First-principles data

Formula; Symmetry; Method; Result
Mo3S3SeTe2; Cm; vdW-DF3-opt1; CBM effective mass 0.71 m_0
BaSr2MgSi2O8; P-3m1; RS-DDH; "calculated maximum gap around the Fermi energy 7.975 eV; calculated HOMO-LUMO energy gap ΔEHL 7.975 eV"